compound, system, functional, strain-induced change in total energy [meV per atom], stress along the uniaxial loading direction (positive for tension) [GPa]
cubic perovskite potassium niobate, uniaxial [111] strain of -2.4%, rev-vdW-DF2, 5.737, -5.872